{"compound": "CaGa2Sb2O7", "space_group": "#155", "system": "bands: hse06, direction: fastest, kelvin: 300, field: 20, length: 50, deformation: 0.5", "method": "ensemble Monte Carlo (on r2SCAN's valleys corrected by HSE06, with an input set by hand)", "remark": "with an input chosen by hand, with couplings borrowed from higher states", "electron v_d (20 kV/cm) [10⁷ cm/s]": 0.0419, "average electron energy at 20 kV/cm [eV]": 0.039, "transient electron drift velocity averaged over the initial 50 nm at 20 kV/cm [10⁷ cm/s]": 0.04, "longitudinal electron mobility (∥ E, Monte Carlo) [cm²/Vs]": 22}
{"compound": "defect chalcopyrite ZnGa2Te4", "space_group": "#82", "method": "ensemble Monte Carlo (on r2SCAN's valleys corrected by HSE06)", "electron v_d (20 kV/cm) [10⁷ cm/s]": 0.302}
{"compound": "α-GeSe", "space_group": "Pnma", "method": "ensemble Monte Carlo (on r2SCAN's valleys corrected by HSE06)", "electron v_d (20 kV/cm) [10⁷ cm/s]": 0.508}
{"compound": "Ag2BeSnS4", "space_group": "#121", "method": "ensemble Monte Carlo (on r2SCAN's valleys corrected by HSE06)", "electron v_d (20 kV/cm) [10⁷ cm/s]": 0.862}